Computed values

Task: estimate the LDA result for a CuInP2S6-type monolayer of CuYP2Se6 (relaxed from a polar start, dipole pointing up) (remark: not checked against measurements; another form is lower than the polar one).
Answer: lattice constant 6.367 Å, thickness between its outer atomic planes 3.46 Å, out-of-plane 2D polarization (positive upward) 1.97 pC/m and electrostatic potential step (vacuum above minus below) 0.223 V

Task: estimate the PBEsol result for Al2SSe2 quintuple layer of α-In2Se3 type (Se-Al-S-Al-Se from the top) (relaxed from a polar start, fourfold metal below and sixfold above) (remark: not checked against measurements).
Answer: lattice constant 3.689 Å, thickness between its outer atomic planes 6.04 Å, height of the middle anion above the metals' mean 0.361 Å, out-of-plane 2D polarization (positive upward) -17.17 pC/m and electrostatic potential step (vacuum above minus below) -1.939 V

Task: estimate the r2SCAN result for an α-In2Se3-type monolayer of Al2SeTe2 (Se-Al-Te-Al-Te from the bottom) (relaxed from a polar start, fourfold metal below and sixfold above) (remark: not checked against measurements; another form is lower than the polar one).
Answer: lattice constant 3.975 Å, thickness between its outer atomic planes 6.68 Å, height of the middle anion above the metals' mean 0.408 Å, out-of-plane 2D polarization (positive upward) -12.28 pC/m and electrostatic potential step (vacuum above minus below) -1.387 V

Task: estimate the LDA result for a bilayer of α-In2Se3-type In2S3 (fourfold side down) on α-In2Se3-type In2S3 (fourfold side up) sliding from AcBbA BcCaB to AcBbA CaAbC stacking (at -2% biaxial strain, sites lettered from the bottom, anions in capitals) (remark: not checked against measurements; a layer's own planes slip at some shifts, so it may keep its form only by symmetry).
Answer: lattice constant (fixed at the lone layer's with this strain) 3.748 Å, change in the electrostatic potential step (vacuum above minus below) 3.8 mV, switchable 2D polarization (half the magnitude of the change in the vertical dipole per area) 0.017 pC/m and peak interlayer shear stress 339 MPa

Q: What does r²SCAN+rVV10 give for a parallel bilayer of MgI2 sliding from AbC AbC to AbC BcA stacking (sites lettered from the bottom, anions in capitals)?
A: The lattice constant (fixed at the lone layer's) is 4.153 Å.

Q: What does r²SCAN+rVV10 give for an antiparallel bilayer of Bi2Se3 sliding from AbCaB CbAcB to AbCaB AcBaC stacking (sites lettered from the bottom, anions in capitals)?
A: The lattice constant (fixed at the lone layer's) is 4.127 Å.

Q: What does optB86b-vdW give for a parallel bilayer of GaSe-type InS on SnSe2 sliding from AbC AbbA to AbC BccB stacking (sites lettered from the bottom, anions in capitals, strained to a common lattice) (remark: not checked against measurements)?
A: The lattice constant is 3.849 Å, the change in the electrostatic potential step (vacuum above minus below) is -3.2 mV and the switchable 2D polarization (half the magnitude of the change in the vertical dipole per area) is 0.014 pC/m.

Task: estimate the r²SCAN+rVV10 result for a bilayer of α-In2Se3-type Ga2Te3 (fourfold side down) sliding from AbBcA BcCaB to AbBcA CaAbC stacking (sites lettered from the bottom, anions in capitals) (remark: a layer's own planes slip at some shifts, so it may keep its form only by symmetry).
Answer: lattice constant (fixed at the lone layer's) 4.093 Å

Task: estimate the LDA result for an antiparallel bilayer of CdI2-type ZnBr2 on PtSe2 sliding from AbC AcB to AbC BaC stacking (sites lettered from the bottom, anions in capitals, strained to a common lattice) (remark: not checked against measurements).
Answer: lattice constant 3.669 Å, change in the electrostatic potential step (vacuum above minus below) -130.8 mV, switchable 2D polarization (half the magnitude of the change in the vertical dipole per area) 0.579 pC/m, sliding barrier (out of AbC BaC stacking) 16.12 meV per unit cell, sliding barrier per area (out of AbC BaC stacking) 1.383 meV/Å² and sliding barrier (out of AbC AcB stacking) 10.96 meV per unit cell

Task: estimate the optB86b-vdW result for a bilayer of GaSe-type GaInSe2 (Se-In-Ga-Se from the bottom) on SnSe2 sliding from AbC AbbA to AbC BccB stacking (sites lettered from the bottom, anions in capitals, strained to a common lattice) (remark: not checked against measurements).
Answer: lattice constant 3.862 Å, change in the electrostatic potential step (vacuum above minus below) -8.1 mV and switchable 2D polarization (half the magnitude of the change in the vertical dipole per area) 0.036 pC/m

Q: What does LDA give for a bilayer of GaSe-type Ga2SSe (S-Ga-Ga-Se from the bottom) on H-MoTe2 sliding from AbA BccB to AbA CaaC stacking (sites lettered from the bottom, anions in capitals, strained to a common lattice) (remark: not checked against measurements)?
A: The lattice constant is 3.539 Å, the change in the electrostatic potential step (vacuum above minus below) is 88.9 mV, the switchable 2D polarization (half the magnitude of the change in the vertical dipole per area) is 0.394 pC/m, the sliding barrier (out of AbA BccB stacking) is 26.89 meV per unit cell, the sliding barrier per area (out of AbA BccB stacking) is 2.479 meV/Å² and the sliding barrier (out of AbA CaaC stacking) is 9.89 meV per unit cell.

Task: estimate the optB86b-vdW result for a 5-layer stack of MoSe2 in AbA BcB CaC AbA CaC stacking (sites lettered from the bottom, anions in capitals) (remark: not checked against measurements).
Answer: lattice constant (fixed at the lone layer's) 3.291 Å, electrostatic potential step (vacuum above minus below) -104.5 mV and out-of-plane 2D polarization (positive upward) -0.925 pC/m